Calculated properties

Task: estimate the HSE06 ΔSCF on r2SCAN+rVV10 geometries result for a surface Al atom (bonded to 5 O; 1.3 Å below the adsorbate-free surface's top heavy atom) beside the adsorbed product of the step OH* + MeSO3H → O3SMe* + H2O on hydroxylated α-Al2O3(0001), with 15.3 bridging OH per nm² (coverage 0.73 per nm²) (remark: its lab check passed, but had no case like this; the product may have lower forms).
Answer: core-level Al 2p3/2 binding-energy shift (relative to the substrate's own line) 0.55 eV

Task: estimate the r2SCAN ΔSCF on r2SCAN+rVV10 geometries result for an Al atom (in C2H6Al; bonded to 2 C, and to 4 W of the surface) of the adsorbed product of the step AlMe3 → AlMe2* + Me* on bare W(110) (coverage 0.88 per nm²) (remark: not checked against measurements; the product may have lower forms).
Answer: core-level Al 2p3/2 binding-energy shift (relative to Al bonded to 3 C in gaseous AlMe3, after adding the adsorbate-free surface's work function) -2.26 eV, initial-state part of the Al 2p3/2 shift (relative to Al bonded to 3 C in gaseous AlMe3, after adding the adsorbate-free surface's work function) 1.17 eV and final-state (screening) part of the Al 2p3/2 shift (relative to Al bonded to 3 C in gaseous AlMe3, after adding the adsorbate-free surface's work function) -3.43 eV

Q: What does RPBE ΔSCF on r2SCAN+rVV10 geometries give for a surface Al atom (bonded to 6 Ru and 3 Al, and to N of the adsorbate; 0.1 Å above the adsorbate-free surface's top heavy atom) beside reacted Sn(NMe2)4 (split into C6H18N3Sn (on Al and Ru) and C2H6N (on Al and Ru)) on RuAl(110) (clean surface) (surface coverage 1.00 nm⁻²) (remark: its lab check passed, but had no case like this; other products may be lower)?
A: The core-level Al 2p3/2 binding-energy shift (relative to the substrate's own line) is 0.43 eV.

Task: estimate the RPBE ΔSCF on r2SCAN+rVV10 geometries result for an Al atom (bonded to 3 Br, and to 3 Cu of the surface) of intact adsorbed AlBr3 on pristine Cu(111) (surface coverage 1.14 nm⁻²) (remark: not checked against measurements).
Answer: core-level Al 2p3/2 binding-energy shift (relative to Al bonded to 3 Br in gaseous AlBr3, after adding the adsorbate-free surface's work function) -3.47 eV

Task: estimate the HSE06 ΔSCF on r2SCAN+rVV10 geometries result for an Al atom (in C2H7AlN; bonded to N and C, and to 2 N of the surface) of the adsorbed product of the step N-AlEt2* + NH3 → N-AlEt(NH2)* + C2H6 (earlier: AlEt3 monomer binds at N-H and loses Et as C2H6) on AlN(10-10), with one NH2 on each top Al and one H on each top N (coverage 1.08 per nm²) (remark: its lab check passed, but had no case like this; the product may have lower forms).
Answer: core-level Al 2p3/2 binding-energy shift (relative to the substrate's own line) -0.19 eV

Task: estimate the r2SCAN ΔSCF on r2SCAN+rVV10 geometries result for an Al atom (in CH3AlCl; bonded to C and Cl, and to O of the surface) of reacted AlMe2Cl (split into CH3AlCl (on O) and CH3 (on Si)) on dried amorphous SiO2, with strained, exposed Si and 1.4 free OH per nm² (coverage 0.69 per nm²) (remark: not checked against measurements; one small patch, and a learned potential made the glass; the surface is metastable, as it has a lower form; other products may be lower).
Answer: core-level Al 2p3/2 binding-energy shift (relative to Al bonded to 2 C and Cl in gaseous AlMe2Cl) 0.44 eV, initial-state part of the Al 2p3/2 shift (relative to Al bonded to 2 C and Cl in gaseous AlMe2Cl) 1.11 eV and final-state (screening) part of the Al 2p3/2 shift (relative to Al bonded to 2 C and Cl in gaseous AlMe2Cl) -0.67 eV

Task: estimate the RPBE ΔSCF on r2SCAN+rVV10 geometries result for a surface Al atom (bonded to 8 Ni and 5 Al, and to C of the adsorbate; 2.0 Å below the adsorbate-free surface's top heavy atom) beside reacted CF (split into C (on Al and Ni) and F (on Al)) on NiAl(110) (clean surface) (surface coverage 1.08 nm⁻²) (remark: its lab check passed, but had no case like this; other products may be lower).
Answer: core-level Al 2p3/2 binding-energy shift (relative to the substrate's own line) 0.20 eV

Task: estimate the r2SCAN ΔSCF on r2SCAN+rVV10 geometries result for an Al atom (in C4H10AlO; bonded to O and C, and to O and Ir of the surface) of reacted AlMe2(OiPr) (split into C4H10AlO (on Ir and O) and CH3 (on O)) on Ir(111) slab with a p(2×2) array of O adatoms in threefold fcc positions (¼ monolayer) (surface coverage 0.98 nm⁻²) (remark: not checked against measurements; other products may be lower).
Answer: core-level Al 2p3/2 binding-energy shift (relative to Al bonded to O and 2 C in gaseous AlMe2(OiPr), after adding the adsorbate-free surface's work function) -1.27 eV, initial-state part of the Al 2p3/2 shift (relative to Al bonded to O and 2 C in gaseous AlMe2(OiPr), after adding the adsorbate-free surface's work function) 1.35 eV and final-state (screening) part of the Al 2p3/2 shift (relative to Al bonded to O and 2 C in gaseous AlMe2(OiPr), after adding the adsorbate-free surface's work function) -2.62 eV